Calculated properties

Q: What does HSE06 give for magnesium interstitial migration in theta-Al2O3 (C2/m) (path: the lowest for long-range travel along one line, charge +2) (remark: not checked against measurements)?
A: The migration energy barrier is 0.48 eV.

Q: What does RPBE on r2SCAN geometries give for lanthanum diffusing by the vacancy mechanism in TiSi2 (Fddd) (on the Si sublattice, in a pair with one Si vacancy, cell setting with a < b < c) (remark: not checked against measurements; activation energies built on it missed their lab check)?
A: The activation energy for migration in three dimensions is 2.06 eV and the maximum saddle-point energy of the dopant-moving jumps, with the lowest dopant–vacancy pair as zero is 1.46 eV.

Task: estimate the PBEsol result for diffusion of the Co self-interstitial along the Σ9 (221)[1-10] symmetric tilt grain boundary in fluorite CoSi2 (remark: not checked against measurements).
Answer: activation energy for migration along [1-10] 1.59 eV, activation energy for migration along [11-4] 1.95 eV, lowest-direction migration energy relative to bulk -0.99 eV and migration barrier in the easiest direction minus the bulk's, plus the segregation energy -1.05 eV

Task: estimate the RPBE result for the Si monovacancy on the Si termination of FeB-type TiSi(110) (surface atoms repositioned to the most stable arrangement identified in the cell of the ideal termination) (remark: the same calculation in r2SCAN missed its lab check on pure metals' adatoms; uses lower magnetic states in which it wasn't relaxed; this form of the face wouldn't be stable in equilibrium).
Answer: E_m (∥ [001]) 1.14 eV and hopping barrier across [001] 2.08 eV

Q: What does RPBE give for the La vacancy on La-terminated C15 Al2La(100) (ideal cut, lowest-energy termination) (remark: the same calculation in r2SCAN missed its lab check on pure metals' adatoms; uses lower magnetic states in which it wasn't relaxed; this ideal face wouldn't be stable in equilibrium)?
A: The E_mig along the faster of two orthogonal surface directions is 1.93 eV and the barrier height for defect migration along the slower of two perpendicular surface axes is 1.86 eV.

Task: estimate the RPBE result for the Y vacancy on Al-terminated D019 Al3Y(10-11) (ideal cut, lowest-energy termination) (remark: the same calculation in r2SCAN missed its lab check on pure metals' adatoms; its lowest form is Al vacancy plus Al on Y's site; a lower path may exist; this ideal face wouldn't be stable in equilibrium).
Answer: hopping barrier across [010] 3.42 eV, activation energy for diffusion perpendicular to [010] (formation + migration), stoichiometric crystal at 300 °C 3.84 eV and energy barrier for migration transverse to [010] from the lowest metastable minimum on the path 3.00 eV

Task: estimate the PBEsol on r2SCAN geometries result for silver diffusing by the vacancy mechanism in TaN (P-6m2) (substitutional on the N site, paired with V_N) (remark: not checked against measurements; an upper bound; activation energies built on it missed their lab check).
Answer: migration energy in the (001) plane 3.49 eV, upper bound on the 3D migration barrier 4.67 eV and maximum saddle-point energy of the dopant-moving jumps, with the lowest dopant–vacancy pair as zero 1.28 eV

Task: estimate the optB86b-vdW on r2SCAN geometries result for lithium diffusing by the vacancy mechanism in TaC (Fm-3m) (substitutional on the Ta site, paired with V_Ta) (remark: not checked against measurements; the lowest pair isn't fully relaxed; activation energies built on it missed their lab check).
Answer: activation energy for migration in three dimensions 4.74 eV and maximum saddle-point energy of the dopant-moving jumps, with the lowest dopant–vacancy pair as zero 2.05 eV

Task: estimate the r2SCAN result for silicon diffusing by the vacancy mechanism in TiAl3 (I4/mmm) (substitutional on the Al site, paired with V_Al) (remark: not checked against measurements; an upper bound; activation energies built on it missed their lab check).
Answer: migration energy in the (001) plane 1.11 eV, upper bound on the 3D migration barrier 1.33 eV and maximum saddle-point energy of the dopant-moving jumps, with the lowest dopant–vacancy pair as zero 1.06 eV

Task: estimate the optB86b-vdW on r2SCAN geometries result for Pt migration by the vacancy mechanism in HfN (Fm-3m) (on N's site, paired with a vacancy of N) (remark: not checked against measurements; activation energies built on it missed their lab check).
Answer: activation energy for migration in three dimensions 3.37 eV and maximum saddle-point energy of the dopant-moving jumps, with the lowest dopant–vacancy pair as zero 3.27 eV

Q: What does RPBE give for diffusion of the Al self-interstitial along the Σ9 (221)[1-10] symmetric tilt grain boundary in CsCl-type RuAl (remark: not checked against measurements)?
A: The activation energy for migration along [11-4] is 3.36 eV.

Task: estimate the r2SCAN result for diffusion of the Sc vacancy along the coincidence interface of Al3Sc(111) with N-terminated TiN(111) (1:4 surface unit cells, twist angle 0°, in-plane strain in TiN of -3.4% and -3.4%) (remark: this method missed its lab check; an idealized interface).
Answer: activation energy for migration along [10-1] 2.76 eV, activation energy for migration along [-12-1] 2.76 eV, lowest-direction migration energy relative to bulk -1.12 eV and migration barrier in the easiest direction minus the bulk's, plus the segregation energy -1.60 eV

Task: estimate the r2SCAN+rVV10 result for diffusion of the Si self-interstitial along the coincidence interface of tetragonal MoSi2(110) with two sheets of graphene (coincidence lattice of 4:13 surface meshes, azimuthal rotation 13.9°, graphene strained by 2.1% and 1.8%) (remark: the same calculation in r2SCAN missed its lab check; an idealized interface).
Answer: activation energy for migration along [-111] 1.05 eV, E_m in the plane, perpendicular to [-111] 1.05 eV, lowest-direction migration energy relative to bulk 0.62 eV and migration barrier in the easiest direction minus the bulk's, plus the segregation energy -4.14 eV

Task: estimate the RPBE on r2SCAN geometries result for aluminum diffusing by the vacancy mechanism in MoP (P-6m2) (substitutional on the Mo site, paired with V_Mo) (remark: not checked against measurements; a structure wasn't relaxed in its final electronic state; a saddle isn't fully relaxed; activation energies built on it missed their lab check).
Answer: migration energy in the (001) plane 3.71 eV, upper bound on the 3D migration barrier 5.22 eV and maximum saddle-point energy of the dopant-moving jumps, with the lowest dopant–vacancy pair as zero 0.53 eV

Task: estimate the RPBE on r2SCAN geometries result for Al migration by the vacancy mechanism in NbC (Fm-3m) (on Nb's site, paired with a vacancy of Nb) (remark: not checked against measurements; the ideal crystal is unstable in this method; activation energies built on it missed their lab check).
Answer: activation energy for migration in three dimensions 4.41 eV and maximum saddle-point energy of the dopant-moving jumps, with the lowest dopant–vacancy pair as zero 1.94 eV

Q: What does HSE06 give for Bi migration by the vacancy mechanism in diamond cubic Si (Fd-3m) (path: the lowest for long-range travel, on Si's site, paired with a vacancy of Si, charge -1) (remark: a change of spin could lower the barrier)?
A: The migration energy barrier is 1.95 eV.

Task: estimate the RPBE result for the Si vacancy on Si-terminated MnP-type RhSi(001) (ideal cut, lowest-energy termination) (remark: the same calculation in r2SCAN missed its lab check on pure metals' adatoms; this ideal face wouldn't be stable in equilibrium).
Answer: E_m (∥ [010]) 0.88 eV

Q: What does optB86b-vdW on r2SCAN geometries give for aluminum diffusing by the vacancy mechanism in Rh (Fm-3m) (substitutional on the Rh site, paired with V_Rh) (remark: not checked against measurements)?
A: The activation energy for migration in three dimensions is 1.66 eV, the maximum saddle-point energy of the dopant-moving jumps, with the lowest dopant–vacancy pair as zero is 0.71 eV and the impurity–vacancy binding energy (positive if attractive) is 0.06 eV.

Q: What does RPBE on r2SCAN geometries give for ruthenium interstitial migration in V2AlC (P63/mmc) (remark: not checked against measurements)?
A: The migration energy in the (001) plane is 0.37 eV, the upper bound on the 3D migration barrier is 5.87 eV and the dissolution energy of Ru at the rate-limiting saddle point (reference: bulk ruthenium) is 3.15 eV.

Task: estimate the r2SCAN result for substitutional Al on the Ni sublattice paired with a single Ni vacancy in Ni2Al3 (P-3m1) (remark: this method missed its lab check on diffusion in compounds; a lower path may exist).
Answer: in-plane migration energy E_m (⊥ c) 2.37 eV, E_a for diffusion in the a–b plane, formation energy included, stoichiometric material at 300 °C 3.58 eV, E_m (⊥ c) from the lowest metastable minimum on the path 2.20 eV, activation energy for migration along [001] 2.70 eV and c-axis diffusion activation energy Q, E_f + E_m, stoichiometric composition at 300 °C 3.92 eV

Q: What does RPBE give for diffusion of the Ni vacancy along the (011) twin boundary in MnP-type NiSi (remark: not checked against measurements)?
A: The activation energy for migration along [100] is 1.78 eV, the activation energy for migration along [01-1] is 1.73 eV, the lowest-direction migration energy relative to bulk is -0.09 eV and the migration barrier in the easiest direction minus the bulk's, plus the segregation energy is -0.31 eV.

Q: What does HSE06 give for migration of the N_{As}–V_{As} pair in CuAu-type In0.5Ga0.5As (an ordered alloy, path: the lowest for long-range travel along one line, charge +1) (remark: not checked against measurements)?
A: The migration energy barrier is 2.63 eV.

Q: What does HSE06 on r2SCAN geometries give for Cu migration by the interstitial mechanism in Nb4N3 (I4/mmm) (remark: not checked against measurements; a lower path may be missing; a hybrid on so coarse a k-mesh is unreliable in a metal)?
A: The migration energy in the (001) plane is 3.73 eV.

Q: What does PBEsol on r2SCAN geometries give for nickel interstitial migration in TiN (Fm-3m) (remark: not checked against measurements)?
A: The activation energy for migration in three dimensions is 1.27 eV and the dissolution energy of Ni at the rate-limiting saddle point (reference: bulk nickel) is 7.35 eV.

Task: estimate the r2SCAN result for a platinum interstitial (Pt_{i}) in PtAl2 (Fm-3m) (remark: this method missed its lab check on diffusion in compounds).
Answer: migration energy barrier 2.58 eV and Q (formation plus migration), stoichiometric crystal at 300 °C 3.08 eV

Q: What does PBEsol give for migration of the Al_{Ru}–V_{Ru} pair in hcp Ru (path: the lowest for long-range travel)?
A: The migration energy barrier is 2.20 eV.

Task: estimate the PBEsol result for migration of the Ga_{B}–V_{B} pair in BN (F-43m) (path: the lowest for long-range travel, charge -3) (remark: not checked against measurements).
Answer: migration energy barrier 3.06 eV, ΔV_m (> 0 if the migration barrier rises under compression) 0.2 Å³, dE_m/dε for in-plane biaxial strain, (001) plane (ε > 0 in tension, min. over orientations) -118 meV/%, biaxial strain sensitivity of the activation energy for migration, (001) plane, tension positive, signed maximum over orientations 174 meV/%, minimum strain derivative of the migration barrier over orientations, uniaxial stress along [110] (tensile strain positive) -78 meV/% and largest (most positive) strain coefficient of the migration energy among orientations, under uniaxial tension along [110] 100 meV/%

Task: estimate the PBEsol result for lithium interstitial migration in 4H-SiC (P63mc) (path: the lowest for long-range travel within one plane, charge +1) (remark: not checked against measurements).
Answer: migration energy barrier 1.92 eV

Task: estimate the r2SCAN result for Ni migration by the vacancy mechanism in WC (P-6m2) (on C's site, paired with a vacancy of C) (remark: not checked against measurements; activation energies built on it missed their lab check).
Answer: migration energy in the (001) plane 2.78 eV, upper bound on the 3D migration barrier 4.69 eV and maximum saddle-point energy of the dopant-moving jumps, with the lowest dopant–vacancy pair as zero 0.21 eV

Task: estimate the HSE06 result for chromium interstitial migration in ferroelectric orthorhombic HfO2 (path: the lowest for long-range travel along one line, charge +3) (remark: not checked against measurements).
Answer: migration energy barrier 3.57 eV and ΔV_m (> 0 if the migration barrier rises under compression) -3.9 Å³

Task: estimate the r2SCAN result for Ti migration by the interstitial mechanism in Mo2N (I41/amd) (remark: not checked against measurements; the host's order may not be its lowest; the perfect host can distort, which makes this less sure; a lower, rearranged form of the interstitial may be missing; a lower path may be missing).
Answer: E_m along [100] 0.36 eV, activation energy for migration in three dimensions 0.62 eV and dissolution energy of Ti at the rate-limiting saddle point (reference: bulk titanium) 4.88 eV

Task: estimate the r2SCAN result for a platinum monovacancy (V_{Pt}) in Pt2Si (I4/mmm) (remark: this method missed its lab check on diffusion in compounds).
Answer: in-plane migration energy E_m (⊥ c) 1.27 eV, E_a for diffusion in the a–b plane, formation energy included, stoichiometric material at 300 °C 2.43 eV, activation energy for migration along [001] 1.82 eV and c-axis diffusion activation energy Q, E_f + E_m, stoichiometric composition at 300 °C 2.99 eV